BiFeZr₂Te₂ in P-4m2, #115 (-3% biaxial strain parallel to (001)) was studied in GGA-PBEsol, where its lattice constant a equals 3.820 Å, its lattice constant c equals 8.828 Å, its density equals 9.053 g/cm³, its mean distance to the nearest neighbour equals 2.837 Å, its shortest distance from Te to its first shell of neighbours equals 2.905 Å and its longest distance from Te to its first shell of neighbours equals 3.197 Å.
ordered Si₀.₅Ge₀.₂₅Sn₀.₂₅ in Cm, #8 (+0.5% strain applied along the [100] axis) was studied in GGA-PBEsol, where its lattice constant a equals 17.80 Å, its lattice constant b equals 3.993 Å, its lattice constant c equals 8.239 Å, its density equals 4.330 g/cm³, its mean distance to the nearest neighbour equals 2.434 Å and its shortest distance from Si to its first shell of neighbours equals 2.335 Å.